Simulation summary

Calculations on Bi8Nb16Ta28Cs (space group Cmmm, no. 65) with r2SCAN meta-GGA yield an elongation of the Wulff shape of 1.05, an equilibrium crystal shape (ECS) flatness of 11.98, a fraction of the Wulff shape covered by the predominant {hkl} family of 87 %, a mean surface energy of the equilibrium morphology of 0.33 J m⁻² and a Wulff crystal sphericity of 0.39.

With r2SCAN meta-GGA, we obtain for KMg4P3 (space group P4/mmm) an E_f of -0.78 eV/atom.

With r²SCAN+rVV10, we obtain for In2HgSe3S (space group R-3m, no. 166) a shear modulus of 18 GPa and a modulus of elasticity of 50 GPa.

Calculations on a (111) slab of HfCu2I6 (space group P-1, no. 2) with r²SCAN+rVV10 yield a surface formation energy of 0.11 J m⁻².

With r2SCAN meta-GGA, we obtain for a (112) slab of ZnMgLi2As2 (space group I-42d, no. 122) a surface formation energy of 0.58 J m⁻².

In the lab, Ni2B (I4/mcm) shows a formation enthalpy of -0.22 eV/atom (tetragonal, 298 K). Calculations on Ni2B (space group I4/mcm, no. 140) with r2SCAN meta-GGA yield an E_f of -0.29 eV/atom.

With r2SCAN meta-GGA, we obtain for Pd4Te (space group P-421c) an atomic volume of 17.2 Å^3/atom.

With HSE06 hybrid DFT, we obtain for Zr25O30SeS19 (space group I4, no. 79) a calculated bandgap of 1.85 eV.

With r2SCAN meta-GGA, we obtain for RhLa2O4 (space group Cmce, no. 64) (remark: the magnetic order is undecided) a largest atomic magnetic moment of 0.64 μB, a spontaneous magnetization of 0.11 T and an energetic preference for ferromagnetism over the lowest-lying alternative ordering of 0.0 meV per magnetic atom.

With r²SCAN+rVV10, we obtain for NaSn2As3 (space group Cmc21) an E_f of -0.17 eV/atom.

Calculations on Al2BeGd2CaSi2O12 (space group I41/acd, no. 142) with HSE06 hybrid DFT yield an atomic volume of 10.5 Å^3/atom.

With r²SCAN+U, we obtain for KV15F48 (space group P-1) an E_f of -3.14 eV/atom.